DFT results

Task: estimate the r²SCAN result for Ta_Ru substitution at the Σ3 (112)[1-10] STGB in CsCl-type RuAl (1.15 solute atoms per nm²) (remark: not checked against measurements).
Answer: segregation energy relative to the equivalent site in bulk RuAl (negative if bound), most stable site -0.72 eV